Compound; Symmetry; System; Method; Surface energy [J/m2]; lab value
(001) TaNi2Al5 surface; I4/mmm; NSP calculation; DFT (r2SCAN); 2.08; -
(110) bcc vanadium metal surface; -; -; DFT (r2SCAN); 2.65; V (bcc, Im-3m): mean surface energy = 2.5 J/m²